First-principles data

Formula & Case & Theory & Remark & Result \\
\hline
the reaction Rh(MeCp)(chd)* → Rh(cyclo[C(CH2)CHCHCHCH])(chd)* + H* on Rh(211) precovered with 7.9 NH per nm² & 1.78 nm² cell, chd: 1,3-cyclohexadiene & harmonic transition-state theory on RPBE//rev-vdW-DF2 & may be too fast, as any rise to the separated fragments isn't counted & log10(reaction probability per collision from the gas) at 300 °C, site blocking by the layer ignored -26.3 \\
dissociation step *Zn(C$_{2}$H$_{5}$)$_{2}$ → *Zn(C$_{2}$H$_{5}$) + *C$_{2}$H$_{5}$ on Cl/Ir(111) with 6.8 Cl atoms per nm² already on the surface & A = 1.03 nm² & harmonic transition-state theory on optB88-vdW//rev-vdW-DF2 & the same calculation in rev-vdW-DF2 missed its lab check on clean surfaces' barriers; the saddle is mainly another motion than the bond's breaking; may be too fast, as any rise to the separated fragments isn't counted & log10(reaction probability per collision from the gas) at 300 °C, site blocking by the layer ignored 0.0 \\
the reaction Mo(N(CH3)2)4* → Mo(N(CH3)2)3* + N(CH3)2* on Mo(321) precovered with 10.8 H per nm² & 1.67 nm² cell & harmonic transition-state theory on RPBE//rev-vdW-DF2 & may be too fast, as any rise to the separated fragments isn't counted & log10(reaction probability per collision from the gas) at 300 °C, site blocking by the layer ignored -16.9 \\
the reaction H2O* → OH* + H* on Ru(0001) precovered with 6.9 CH3 per nm² & 1.02 nm² cell & harmonic transition-state theory on RPBE//rev-vdW-DF2 & any barrier to entering the layer is left out & log10(reaction probability per collision from the gas) at 300 °C, site blocking by the layer ignored -8.7 \\
reaction Cu(P(CH3)3)(Cp)* → Cu(Cp)* + P(CH3)3* on Al-terminated θ-CuAl2(001) precovered with 6.0 C2H5 per nm² & A = 1.83 nm² & harmonic transition-state theory on optB88-vdW//rev-vdW-DF2 & the same calculation in rev-vdW-DF2 missed its lab check on clean surfaces' barriers; the surface itself rearranges; the layer rearranges into a higher form than its reference, and a lower one may exist; the search may have missed a lower arrangement of the layer; getting through the layer probably has a higher barrier; may be too fast, as any rise to the separated fragments isn't counted & log10(reaction probability per collision from the gas) at 300 °C, site blocking by the layer ignored -14.9 \\
reaction CoCp(CO)2* → Co(cyclo[CCHCHCHCH])(CO)2* + H* on Co/Si-terminated CoSi(100) precovered with 14.1 Si per nm² & A = 1.56 nm² & harmonic transition-state theory on r2SCAN+rVV10//rev-vdW-DF2 & the same calculation in rev-vdW-DF2 missed its lab check on clean surfaces' barriers; the barrier may be too high, as the path starts above the reactants' lowest state; the surface itself rearranges; the slab's lower magnetic state isn't used; may be too fast, as any rise to the separated fragments isn't counted & log10 of the reaction probability per incident gas molecule at 300 °C -4.8 \\
reaction MoH2Cp2* → MoH2(cyclo[CCHCHCHCH])(Cp)* + H* on Si-terminated tetragonal MoSi2(112) precovered with 7.3 H per nm² & A = 1.65 nm² & harmonic transition-state theory on optB88-vdW//rev-vdW-DF2 & the same calculation in rev-vdW-DF2 missed its lab check on clean surfaces' barriers; may be too fast, as any rise to the separated fragments isn't counted & log10(reaction probability per collision from the gas) at 300 °C, site blocking by the layer ignored -3.4 \\